Computed values

Calculations on an O atom (bonded to 2 Ga and 1 Zn at 1.82 to 1.91 Å) in amorphous In-Ga-Zn oxide (In:Ga:Zn = 1:2:1) (defect-free, quenched sample 8) with r2SCAN with semicore states (remark: such values missed their lab check; a learned potential made the glass) yield a ¹⁷O quadrupole coupling constant (C_Q) of 6.00 MHz.

Calculations on a free-standing (001) slab of polar orthorhombic (Pca21) ZrO2 with 8 cation layers ([001] polar axis, two-sided H2O adsorption, 2 per side per 27 Å² cell, sides defined by the as-cut polarization) with r2SCAN on r2SCAN+rVV10 geometries (remark: not checked against measurements; the film left that phase as it relaxed, and what it became depends on the search) yield a surface excess energy per unit area relative to the parent crystal and gaseous H2O at 0 K, averaged over both sides of -0.209 J/m² and a ΔE vs. bulk m-phase (P21/c) and free H2O at 0 K of 6.5 meV per cation.

With RPBE on r2SCAN geometries, we obtain for Ni diffusion via vacancies in AlIr (space group Pm-3m) (occupying the Ir lattice site, associated with a missing Ir atom) (remark: not checked against measurements; an upper bound; activation energies built on it missed their lab check) a migration barrier in all three dimensions of 4.07 eV and an energy of the highest solute–vacancy exchange transition state above the lowest-energy solute–vacancy pair of 2.33 eV.

With RPBE, we obtain for a near-interface dangling-bond defect on a Si atom bonded to three O atoms, in SiO2 on (001) silicon (model 3) (3.6 Å into the amorphous SiO2 from interface 2, total charge 0, reaction: Si• + H2O → Si-OH + H) (remark: one path at one site in one model; the bonds that change differ from those named; the products have a lower arrangement; not checked against measurements) a reverse reaction barrier of 0.60 eV.

With r2SCAN+rVV10 with HSE06 band edges, we obtain for the S_Te defect in alpha-Bi2Te3 (Wyckoff position 6c, coordinated by 3 Bi and 2 Te at 3.36 Å on average) (remark: this method missed its lab check) a sole stable charge state of 0.00 e.

Calculations on Mo(CH3C(O)CHC(CH2)O)(acac)* → Mo(acac)* + CH3C(O)CHC(CH2)O* on the Mo(111) surface (acac: acetylacetonate) with harmonic transition-state theory on r2SCAN+rVV10//rev-vdW-DF2 (remark: the same calculation in rev-vdW-DF2 missed its lab check on barriers; close to its periodic image, so may depend on the cell's size; the barrier may be far too high, as the path may not begin at the reactant's lowest pose) yield a log10 k_fwd (s⁻¹) at 200 °C of 5.7, a log10 k_fwd (s⁻¹) at 300 °C of 7.0, a log10 k_fwd (s⁻¹) at 400 °C of 7.9 and a common logarithm of the rate constant of the back reaction in s⁻¹ per site, at 300 °C and unit coverages of 4.3.

With r2SCAN ΔSCF on r2SCAN+rVV10 geometries, we obtain for a C atom (bonded to 3 H and C; one of 2 alike) of intact adsorbed ZnEt2 on bare Si0.5Ge0.5(100) in the p(2×2) buckled-dimer reconstruction (coverage = 0.82/nm2) (remark: its lab check passed, but had no case like this; one random arrangement of the alloy; at best metastable, as a reacted form is lower) a C 1s core ionization energy (relative to the vacuum level of the surface with no adsorbate, calibrated using one experimental peak) of 288.95 eV.

With HSE06 on r2SCAN geometries, we obtain for the recoil ejection of F from the surface of non-crystalline Al2O3 with OH, rearranged, then with added HF at an areal density of 0.9 nm⁻² (1.11 nm² slab at 0 K, F launched along the outward normal from 0.72 Å below the top atom, 1 bond to substrate Al) (remark: not checked against measurements; a learned potential made the glass) an E_removal (neutral F to infinite separation, unrelaxed) of 6.99 eV.

With LAK on r2SCAN+rVV10 geometries, we obtain for HfS2 (P-3m1) with V on 2.08% of the Hf sites (3.1×10²⁰ cm⁻³) (bulk layered crystal, periodic array of neutral dopants, at the undoped r2SCAN+rVV10 lattice, no spin-orbit coupling) (remark: not checked against measurements; other states lie between the host-like edges) a calculated HOMO–LUMO gap of the doped supercell over the sampled k-points of 0.682 eV.

Calculations on an ordered monolayer of the phosphonic acid C7H9O3P (R-PO(OH)2 → RPO3H* + ½ H2, R = benzyl) on bare Ag(111) (3.97 molecules per nm², 2 per cell) with optB88-vdW on rev-vdW-DF2 geometries (remark: this kind of calculation missed its lab check; such changes were mostly too negative; noisy by about 0.05 eV) yield a work function difference (coated minus uncoated) of -0.46 eV.

With RPBE//rev-vdW-DF2, we obtain for AlI3/NiAl(110) (Al/Ni termination, acac precoverage 2.4 × 10¹⁴ cm⁻²) (1.64 nm² cell, acac: acetylacetonate) (remark: the same calculation in rev-vdW-DF2 missed its lab check on clean surfaces; it may split as it lands) an adsorbate binding energy (negative = attractive) of 0.66 eV.

With ωB97M-V//ωB97X-D3(BJ), we obtain for the reactant complex of the gas-phase protolysis WH2Cp2 + CH3CH(CH3)OH → WH(CH3CH(CH3)O)Cp2 + H2 (total electron spin 0) (remark: not checked against measurements) a relative enthalpy at 298 K (vs. separated reactants) of -32.9 kJ mol⁻¹.